Calculated properties

the reaction SiF3CH3* → SiF2CH3* + F* on Si-terminated ZrSi2(021) (axes c < a < b); optB88-vdW//rev-vdW-DF2 (remark: the same calculation in rev-vdW-DF2 missed its lab check; DFT didn't follow the whole path); activation energy from the adsorbed reactant 0.45 eV; TS energy vs. gas-phase reactant 0.08 eV
Mn ad-cluster of 5 atoms on Ta(110), most favorable adsorption geometry found, cluster unreacted with the surface; RPBE (remark: the same calculation in r2SCAN+rVV10 missed its lab check; its magnetic state differs between methods); energy gain per atom on clustering of isolated adatoms (positive if clustering is favourable) 0.11 eV; E_(N−1) + E_1 − E_N (adsorbed clusters and isolated adatom) 0.16 eV; cluster binding energy per atom with respect to atoms in vacuum (> 0 if bound) 3.12 eV; reaction energy for dissociation into adsorbed fragments of 3 and 2 atoms 0.23 eV
α-Al2O3 (0001) (hydroxylated, bridging OH: 15.3 nm⁻²), C atom (in a molecule with no bond to the surface; bonded to H, O and C) of intact adsorbed benzaldehyde, adsorbate coverage of 0.73 per nm²; PBEsol ΔSCF on r2SCAN+rVV10 geometries (remark: not checked against measurements; less sure, as electrons probably drifted into a level that the hole pulls down); core-level C 1s binding-energy shift (relative to C bonded to H, O and C in gaseous benzaldehyde) -1.40 eV
OH adsorbed on Rh(111) precovered with 1.9 (EtCp) per nm², 1.57 nm² cell; rev-vdW-DF2; shortest O-Rh distance (adsorbate O, surface Rh) 2.13 Å; d_O–H of the adsorbed species 0.98 Å
an extra W atom in amorphous HfO2, charge +1, mean over cells' lowest sites; r2SCAN (remark: a learned potential made the glass; an electronic state is unsure); Bader charge of W 1.19 e; spin moment of the whole cell (N↑ − N↓) 1.5 μ_B
P42/nmc tetragonal HfO2, Tb on 18.8% of cation sites, compensating O vacancies on 4.69% of O sites, stress-free, Hf26Tb6O61 SQS supercell, one configuration; r2SCAN+rVV10 (remark: this method missed its lab check; the tetragonal cell is distorted, and is tetragonal only on average; linear only in small fields; functionals disagree widely; nearer to cubic than to tetragonal); mean static dielectric constant at fixed strain 30.4; ε_min^S (static, smallest principal value) 25.3; middle eigenvalue of the static dielectric tensor at fixed strain 27.8; maximum principal value of the clamped static dielectric tensor (constant strain) 38.1
4H-SiC(0001), with one OH on each top Si atom, ordered monolayer of the aminosilane C10H16F9NSi (O-H* + R-SiMe2(NMe2) → O-SiMe2R* + HNMe2, R = 1H,1H,2H,2H-perfluorohexyl), molecules packed at 3.05 per nm², 1 to a cell; rev-vdW-DF2 (remark: this kind of calculation missed its lab check; on the hexagonally stacked one of this polytype's two terraces; such changes were mostly too negative; the uncoated slab has two close forms, which differ in work function); surface-dipole contribution to the work function change on coating (vacuum-level step, no band bending) 1.36 eV
vacuum-separated Hf0.5Zr0.5O2 (001) slab containing 6 cation planes and constructed from the non-centrosymmetric orthorhombic structure (space group Pca2_1), polarization parallel to c, Hf and Zr on alternate planes, 1×2 cell, 2 × (OH⁻ added at the polarization's positive face, H⁺ added at its negative face), 1 Be substituting Hf and 1 O vacancy per 53 Å² cell, dopants in the middle layers of the film; r2SCAN+rVV10 (remark: not checked against measurements; the doped film is only metastable); layer-resolved mean bond-vector change on doping, cation layer 1 from the positive polar surface 0.62 Å; layer-resolved mean bond-vector change on doping, cation layer 2 from the positive polar surface 0.68 Å; layer-resolved mean bond-vector change on doping, cation layer 3 from the positive polar surface 0.52 Å; layer-resolved mean bond-vector change on doping, cation layer 4 from the positive polar surface 0.11 Å; layer-resolved mean bond-vector change on doping, cation layer 5 from the positive polar surface 0.04 Å; layer-resolved mean bond-vector change on doping, cation layer 6 from the positive polar surface 0.01 Å
Sn at the (10-13)[1-210] symmetric tilt boundary in hexagonal close-packed Ru, substitutional (Ru replaced), solute loading 2.25 atoms per nm²; PBEsol + Landauer transport (remark: the same calculation in r2SCAN missed its lab check on pure metals' clean boundaries; may not be converged); excess specific resistance relative to the clean boundary 0.206 fΩ m²; RA product 0.526 fΩ m²; average electron reflection coefficient 47.9 %; specific Landauer conductance (per unit area) 0.9107 ×10¹⁵ S/m²
HCOOH(ads) → HCOO(ads) + H(ads) on Mo(321) at a (CH3)3CN precoverage of 3.0 nm⁻², cell cross-section 1.67 nm^2; rev-vdW-DF2 (remark: this method missed its lab check on clean surfaces' barriers; the layer rearranges into a lower form than its reference; the layer has a lower arrangement that the search missed; counts from the reactant's rearranged layer; the search may have missed a lower arrangement of the layer); activation energy from the adsorbed reactant 0.43 eV
(101) surface of α-cristobalite SiO2 with a single-silanol density of 4.9 nm⁻², C atom (in C6H20N4Ta; bonded to 3 H and N; one of 6 alike) of the adsorbed product of the step O-Ta(NMe2)4* + NH3 → O-Ta(NH2)(NMe2)3* + HNMe2 (earlier: Ta(NMe2)5 binds at O-H and loses NMe2 as HNMe2), adsorbate coverage of 0.61 per nm²; PBEsol ΔSCF on r2SCAN+rVV10 geometries (remark: not checked against measurements; the product may have lower forms); C 1s core-level shift referenced to C with 3 H neighbours and one N neighbour in Ta(NMe2)5 vapour 0.73 eV
antipolar orthorhombic (Pbca) HfO2 doped with 6.25 cat.% Ho, charge-compensated by oxygen vacancies on 1.56% of the O sites, stress-free, Hf30Ho2O63 SQS supercell, one configuration; r2SCAN (remark: not checked against measurements); energy relative to the polar o-phase (Pca2_1) -12.6 meV per formula unit
zinc-blende GaP, point defect Mn_i, in the lowest-energy configuration along its migration path; PBEsol (remark: not checked against measurements); relaxation volume (charge state +2, electron reservoir at the VBM) 13.8 Å^3; relaxation volume ΔV_rel of the +2 charge state, Fermi energy at the conduction band edge 7.0 Å^3
InP (F-43m) at a substitutional Hg doping level of 3.1×10²⁰ cm⁻³ (In-site dopant fraction x = 1.56%), without spin-orbit coupling, r2SCAN+rVV10 cell size and shape kept as before doping, periodically spaced neutral dopants; LAK on r2SCAN geometries (remark: not checked against measurements); doping-induced shift of the lowest sublevel of the split valence band edge -0.290 eV; spectral weight of the lowest sublevel of the split valence band edge 13 %; E_v(doped) − E_v(undoped) for the second-lowest sublevel of the split edge 0.092 eV; spectral weight (SW) of the second lowest of the levels split from the top of the valence band 86 %
indium gallium oxide (amorphous, 2 In per 1 Ga), O atom (bonded to 2 In and 1 Ga; 2.51 Å from the defect) at interstitial H (charge +1; as a hydroxyl; nearest metals Ga at 2.4 Å, In at 2.6 Å, Ga at 2.9 Å, In at 2.9 Å and In at 3.1 Å); LAK on r2SCAN geometries (remark: such values missed their lab check; a learned potential made the glass); ¹⁷O quadrupole coupling constant (C_Q) 3.90 MHz
clean (10-10) surface of wurtzite ZnO, surface Zn atom (bonded to 3 O, and to 2 O of the adsorbate; level with the adsorbate-free surface's top heavy atom) beside reacted acetylacetone (enol) (split into C5H7O2 (on Zn) and H (on O)), adsorbate coverage of 0.75 per nm²; PBEsol ΔSCF on r2SCAN+rVV10 geometries (remark: other products may be lower); Zn 2p3/2 relative binding energy (substrate line set to zero) 0.33 eV
SiH2Cl2 + SiHCl → SiH2ClSiHCl2 (insertion, gas phase); ωB97X-D3(BJ); Hirshfeld charge on the less positive Si at the reaction site in the product 0.25 e; Hirshfeld charge on the more positive Si at the reaction site in the product 0.26 e
aqueous [Zn(C5H10NO2S)(H2O)3]⁺ ion, octahedral, singlet, ligand bound by 1 amine N, 1 carboxyl O and 1 thioether S; ligand, in any protonation state: L-methioninate; B3LYP-D4/C-PCM with no outer waters; length of the bond between Zn and the carboxyl O of the ligand 2.097 Å; length of the bond between Zn and the amine N of the ligand 2.107 Å; bond length from Zn to the ligand's thioether S 2.558 Å; shortest Zn–O_w bond distance 2.149 Å; longest Zn–O(H2O) bond 2.191 Å
F-for-NH2 exchanged GaN(10-10) at 2.0 per nm², with one NH2 on each top Ga and one H on each top N before the exchange, reaction NH2(surface) + HF(g) → F(surface) + NH3(g), 0.99 nm^2 surface supercell; r2SCAN+rVV10 (remark: not checked against measurements); ΔE_r averaged over coverage from 0 to this value -0.97 eV; mean differential reaction energy over the coverage step from 1.0 per nm² to this coverage -0.98 eV
SiH2I2* → SiH2I* + I* over Si-terminated TaSi2(10-12) in the presence of 7.9 CH3O per nm², cell cross-section 1.53 nm^2; harmonic transition-state theory on RPBE//rev-vdW-DF2 (remark: the surface itself rearranges; the layer rearranges into a lower form than its reference; an adsorbed state may be short-lived; it may split as it lands; the layer has a lower arrangement that the search missed; counts from the reactant's rearranged layer; the top may be too high, as its layer is in a higher form than the reactant's; the search may have missed a lower arrangement of the layer; may include a further rebuilding of the surface; the barrier may be far too high, as the top wasn't joined to the reactant; no saddle, as the path falls straight to the products; further bonds break past the saddle; the reactant is unbound in this method, so this means little); base-10 logarithm of the forward reaction rate constant in s⁻¹ at 200 °C -15.9; base-10 logarithm of the forward reaction rate constant in s⁻¹ at 300 °C -11.1; base-10 logarithm of the forward reaction rate constant in s⁻¹ at 400 °C -7.8
initially clean (100) surface of NbN after 5.2 N per nm² have each been replaced by 3 Cl, removal of one surface atom as NbCl5(g), 0.78 nm^2 surface supercell; r2SCAN+rVV10 (remark: not checked against measurements; a rebuilt layer, which a real surface needn't reach; an upper bound; r2SCAN+rVV10's magnetism here may be an artefact; the slab may be too thin); energy of removal at the most favourable site found, using surface ligands where any are needed 4.44 eV
interstitial H near the Al2O3/Si(001) interface, 0.0 Å into the amorphous Al2O3 from interface 2, the lower (001) face of Si against Al2O3, bonded to 1 Si at charge +1, bonded to 1 Si at charge -1; HSE06 (remark: one site in one model; one charge is only metastable; its rebonding leaves an atom further out short of a bond; this method missed its lab check; includes rebonding); ΔQ (0/-1) 10.3 amu^½ Å
amorphous Si3N4 with 4.3 NH2 and 4.3 NH per nm², band of the N-H stretch of weakly hydrogen-bonded NH bonded to two Si (one mode per cell) at the reacting site after the step N-H* + Hf(NMe2)4 → N-Hf(NMe2)3* + HNMe2, 1.2 nm² cell; r2SCAN+rVV10 (remark: not checked against measurements; one small patch, and a learned potential made the glass; the product may have lower forms); surface-normal component of the infrared intensity per cell 16 km/mol
reaction Ir(EtCp)(chd)* + O* → Ir(cyclo[CH2CHCHCHCHCH])(EtCp)* + OH* on Ir(111) precovered with 5.0 O per nm², 1.61 nm² cell, chd: 1,3-cyclohexadiene; harmonic transition-state theory on RPBE//rev-vdW-DF2 (remark: an adsorbed state may be short-lived; may be too fast, as any rise to the separated fragments isn't counted); log10 k_fwd (s⁻¹ per site, unit coverages) at 200 °C 3.7; log10 k_fwd (s⁻¹ per site, unit coverages) at 300 °C 5.4; log10 k_fwd (s⁻¹ per site, unit coverages) at 400 °C 6.6
solid Ti(C15H39N4Si3)(Me) (C15H39N4Si3 has SMILES C[Si](C)(C)[N-]CCN(CC[N-][Si](C)(C)C)CC[N-][Si](C)(C)C), molecular crystal, space group Pbca, 8 formula units per primitive cell, hypothetical packing copied from the Zr analogue; rev-vdW-DF2; ρ 1.137 g cm⁻³; min(a, b, c) 15.517 Å; second-largest lattice constant 17.506 Å; maximum lattice parameter, max(a, b, c) 18.180 Å
indium zinc oxide (amorphous, 1 In per 2 Zn), O atom (neighbours In at 2.05 Å (which has 5 O), Zn at 2.07 Å (5 O), In at 2.07 Å (6 O), Zn at 2.31 Å (4 O); 2.65 Å from the defect) at interstitial H (charge -1; as H on metal; nearest metals Zn at 1.7 Å, Zn at 1.8 Å, In at 2.9 Å, Zn at 3.0 Å and Zn at 3.2 Å); HSE06 on r2SCAN geometries (remark: such values missed their lab check; a learned potential made the glass; usually not the lowest form at this charge); ¹⁷O quadrupole coupling constant (C_Q) -2.68 MHz; quadrupolar asymmetry parameter η_Q 0.63
Nb(CH3)3Cl2* → Nb(CH2)(CH3)2Cl2* + H* over Si-terminated NbSi2(10-12) in the presence of 6.5 CH3 per nm², cell cross-section 1.53 nm^2; rev-vdW-DF2 (remark: this method missed its lab check on clean surfaces' barriers; the surface itself rearranges; the barrier may be far too high, as the path may not begin at the reactant's lowest pose; the saddle has no imaginary mode on a rigid slab; the layer rearranges into a higher form than its reference, and a lower one may exist; may include a further rebuilding of the surface); activation energy from the adsorbed reactant 1.00 eV
indium zinc oxide (amorphous, 2 In per 1 Zn), Zn atom (bonded to 4 O; to 5 O without the defect; 2.31 Å from the defect) at an O vacancy (charge +2; the missing O was bonded to 4 In and 1 Zn; nearest metals Zn at 2.3 Å, In at 2.4 Å, In at 2.4 Å, In at 2.5 Å and In at 2.8 Å); LAK on r2SCAN geometries (remark: such values missed their lab check; a learned potential made the glass; includes a lasting rearrangement of the glass); ⁶⁷Zn quadrupole coupling C_Q (eQV_zz/h) -10.2 MHz
amorphous In-Ga-Zn-O (In:Ga:Zn = 1:4:1), Ga atom (bonded to 5 O; 3.25 Å from the defect) at interstitial H (charge -1; as H on metal; nearest metals Ga at 1.6 Å, Ga at 1.8 Å, Zn at 2.8 Å, Ga at 3.1 Å and In at 3.2 Å); LAK on r2SCAN geometries (remark: such values missed their lab check; a learned potential made the glass; usually not the lowest form at this charge); ⁷¹Ga quadrupole coupling C_Q (eQV_zz/h) 17.4 MHz
gallium zinc oxide (amorphous, 1 Ga per 1 Zn), O atom (bonded to 2 Ga and 1 Zn; 3.23 Å from the defect) at an O vacancy (charge +2; the missing O was bonded to 2 Ga and 1 Zn; nearest metals Ga at 3.0 Å, Zn at 3.0 Å, Ga at 3.0 Å, Ga at 3.0 Å and Ga at 3.7 Å); r2SCAN (remark: such values missed their lab check; a learned potential made the glass; includes a lasting rearrangement of the glass); ¹⁷O quadrupole coupling constant (C_Q) 5.21 MHz; quadrupolar asymmetry parameter η_Q 0.76
aqueous HF2⁻ attack on the In-O bond joining In(OH)2(H2O) and OZn(OH)(H2O)2 in a cluster model of an In/Ga/Zn/Sn oxide like IGZO or ITO, 3 extra explicit H2O, [etchant] = 1 M, incoming ligand coordinates to the metal first; r2SCAN-D4/SMD//B3LYP-D4 (remark: this method missed its lab check; includes the metal's uptake of water; the metal may hold too few waters; forms with a further bridge, which can be much lower, were left out); Gibbs free energy of the product complex relative to the separated reactants at 25 °C -46.3 kJ mol⁻¹
w-AlN, H_i-Li_Al complex, charge +1, spin 1, about Cs symmetry, nucleus: H with 1 N at 1.02 Å and 1 Li at 1.91 Å, part of the defect, 2.75 Å from the atom with the most spin; DD-PBE0 on HSE06 geometries (remark: the ground state is unsure); ¹H Fermi contact coupling 1.40 MHz; ¹H dipolar hyperfine coupling T (A∥ = a_iso + 2T) 1.63 MHz; net spin within the atom's Voronoi cell 0.009 electrons